r2SCAN meta-GGA predicts that a neutral silicon-site vacancy (VSi) in Y4SiSe3 (I4/mmm) (32-atom cell, from the pure elements) has an energy of formation of 2.87 eV.

vdW-DF2 gives a neutral tungsten antisite on the platinum site (WPt) in PtCoW (Imm2) (27-atom cell, from the pure elements) (remark: doubtful: it includes the strain energy of another functional's geometry) an energy of formation of 1.16 eV.

MS-B86bl gives a neutral silicon-site vacancy (VSi) (next to 1 Ge, 1 Nb, 4 Si and 4 W) in WNbGe2Si2 (P4mm) (24-atom cell, from the pure elements) (remark: doubtful: it includes the strain energy of another functional's geometry) an energy of formation of 3.17 eV.

vdW-DF predicts that neutral hydrogen in an interstitial position (H_{i}) in MoMg3O6 (R-3) (40-atom cell, from the pure elements) (remark: doubtful: it includes the strain energy of another functional's geometry) has an energy of formation of 0.72 eV.

vdW-DF3-opt2 predicts that a neutral tellurium-site vacancy (VTe) (next to 1 Hg, 1 Pb and 2 Zn) in Zn2HgPbTe4 (Pmm2) (32-atom cell, from the pure elements) (remark: doubtful: it includes the strain energy of another functional's geometry) has an energy of formation of 0.84 eV.

MS0 gives a neutral Zr vacancy (site 3 of 4) in ScZr9In2 (P4/mmm) (24-atom cell, from the pure elements) (remark: doubtful: it includes the strain energy of another functional's geometry) an energy of formation of 1.94 eV.

r2SCAN meta-GGA predicts that a neutral fluorine-site vacancy (VF) in PtNaRbF6 (P312) (27-atom cell, from the pure elements) has an energy of formation of 3.56 eV.

OFR2 predicts that a neutral In-on-Sb antisite in InAl3As3Sb (Amm2) (32-atom cell, from the pure elements) (remark: doubtful: it includes the strain energy of another functional's geometry) has an energy of formation of 2.23 eV.

MACE-MPA-0 (machine-learned potential) predicts that a neutral hafnium-site vacancy (VHf) in Zr2HfN (Cmc21) (32-atom cell, from the pure elements) has an energy of formation of 3.21 eV.

DFT (PBEsol) gives the neutral gallium self-interstitial (Ga_{i}) in Al4Ga2PdY (P4/mmm) (32-atom cell, from the pure elements) an energy of formation of 1.89 eV.

optB86b-vdW predicts that a neutral aluminum antisite on the copper site (AlCu) in Al2CuIr (Cmme) (32-atom cell, from the pure elements) (remark: doubtful: it includes the strain energy of another functional's geometry) has an energy of formation of 1.42 eV.

r2SCAN+rVV10 predicts that a neutral gallium antisite on the manganese site (GaMn) (site 1 of 2) in ordered In0.5Ga0.5MnO3 (R3) (40-atom cell, from the pure elements) (remark: doubtful: it includes the strain energy of another functional's geometry) has an energy of formation of 0.35 eV.